Pca2_1 Hf0.5Zr0.5O2(001) ferroelectric capacitor with Si-terminated CoSi2(001) electrodes under short-circuit boundary conditions, 8 cation planes thick, ordered alloy, fluorite-type CoSi2 strained to fit the film, abrupt single-domain model, polarization counted from cubic fluorite, with 1/2 H added for each outermost cation at its top interface, polarized away from the top interface by PBEsol on r²SCAN+rVV10 geometries (remark: not checked against measurements; the electrode is strained by up to 5.1%; includes any change in the interface's reconstruction) => ΔE relative to the stoichiometric interface, H2 reference at 0 K, uncorrected -0.48 eV per H added